{"compound": "ZrCuGaGe", "space_group": "P4/nmm", "system": "neutral H interstitial, 32-atom cell, from the pure elements", "method": "HSE06", "remark": "doubtful: it includes the strain energy of another functional's geometry", "defect formation energy [eV]": 0.19}
{"compound": "YSc3C2S2", "space_group": "P3m1", "system": "neutral C-on-S antisite (next to 6 Sc), 32-atom cell, from the pure elements", "method": "r2SCAN+rVV10", "defect formation energy [eV]": 6.59}
{"compound": "orthorhombic LaAuOS", "space_group": "Cmme", "system": "neutral Au interstitial (Au_i), 32-atom simulation cell, with respect to the elemental phases", "method": "r2SCAN", "defect formation energy [eV]": 3.27}
{"compound": "monoclinic Y6Te3Se2", "space_group": "C2/m", "system": "neutral Se vacancy defect (Vac_Se), 33-atom simulation cell, with respect to the elemental phases", "method": "r2SCAN+rVV10", "defect formation energy [eV]": 4.71}
{"compound": "monoclinic In3Ga3N4As2", "space_group": "Cm", "system": "neutral In vacancy defect (Vac_In) (next to 1 As and 3 N), 36-atom simulation cell, with respect to the elemental phases", "method": "r2SCAN+D4", "defect formation energy [eV]": 0.27}
{"compound": "tetragonal Sr3ScIn12", "space_group": "P4/mmm", "system": "neutral Sc-on-Sr antisite defect (Sc_Sr) (site 2 of 2), 32-atom simulation cell, with respect to the elemental phases", "method": "r2SCAN+SOC", "remark": "doubtful: it includes the strain energy of another functional's geometry", "defect formation energy [eV]": 0.19}
{"compound": "tetragonal Y4AuAg3", "space_group": "P4/mmm", "system": "neutral Au interstitial (Au_i), 32-atom simulation cell, with respect to the elemental phases", "method": "PBEsol", "remark": "doubtful", "defect formation energy [eV]": 0.91}
{"compound": "rhombohedral Ba6PtAu2Zn", "space_group": "R3", "system": "neutral Au vacancy defect (Vac_Au) (next to 6 Ba and 1 Pt), 30-atom simulation cell, with respect to the elemental phases", "method": "PET-OMat-S (machine-learned potential)", "defect formation energy [eV]": 1.32}